Computed values

According to DFT (LDA), polar orthorhombic (Pca21) Hf0.5Zr0.5O2 with Gd on 6.25% of the cation sites and compensating vacancies on 1.56% of the O sites (Hf15Zr15Gd2O63 SQS (one configuration), (001) film, in-plane strain +2% biaxial, single domain, long axis labelled 1, polarization axis labelled 3 with its sense taken from the fluorite parent) (remark: not checked against measurements) has an out-of-plane d33,f of a substrate-clamped film of -6.19 pm/V. At the DFT-r2SCAN level, wurtzite Al0.67Sc0.33N doped with 8.33% Ga on the cation sites ((0001) film, +3% epitaxial strain, one Al28Sc16Ga4N48 SQS supercell, single-domain state) (remark: the same calculation in r2SCAN+rVV10 missed its lab check) shows an out-of-plane d33,f of a substrate-clamped film of 23.25 pm/V. According to DFT-r2SCAN, wurtzite AlN with Sc on 33.3% of the cation sites ((0001) film at +2% biaxial strain, one quasi-random Al32Sc16N48 cell, single domain) (remark: not checked against measurements) has an out-of-plane d33,f of a substrate-clamped film of 19.09 pm/V. At the DFT-r2SCAN level, polar orthorhombic (Pca21) ZrO2 with Ca on 3.12% of the cation sites and compensating vacancies on 1.56% of the O sites ((111) film at -2% biaxial strain, one quasi-random Zr31CaO63 cell, single domain, axis 1 the long one and 3 along the polarization as counted from fluorite) (remark: not checked against measurements) shows an out-of-plane d33,f of a substrate-clamped film of -4.68 pm/V. According to DFT (LDA), polar orthorhombic (Pca21) ZrO2 with Ge on 6.25% of the cation sites, with the dopants filling adjacent cation planes in turn, normal to the polar phase's c axis (stress-free, Zr30Ge2O64 cell, single domain, axis 1 the long one and 3 along the polarization as counted from fluorite) (remark: not checked against measurements) has an effective piezoelectric coefficient d33,f of a clamped film along c of -4.89 pm/V. According to DFT-r2SCAN, the noncentrosymmetric orthorhombic Pca2₁ polymorph of HfO2 ((101)-oriented film, ε = -3% (biaxial), monodomain, x1 along the long cell axis, x3 along P referenced to fluorite) (remark: not checked against measurements) has an out-of-plane d33,f of a substrate-clamped film of -7.41 pm/V. At the DFT-r2SCAN level, wurtzite AlN doped with 16.7% In on the cation sites ((0001) film, -1% epitaxial strain, one Al40In8N48 SQS supercell, single-domain state) (remark: the same calculation in r2SCAN+rVV10 missed its lab check) shows an out-of-plane d33,f of a substrate-clamped film of 3.02 pm/V. According to DFT-PBEsol, wurtzite GaN with Y on 33.3% of the cation sites ((0001) film at +1% biaxial strain, one quasi-random Ga32Y16N48 cell, single domain) (remark: the same calculation in r2SCAN+rVV10 missed its lab check) has an out-of-plane d33,f of a substrate-clamped film of 10.90 pm/V.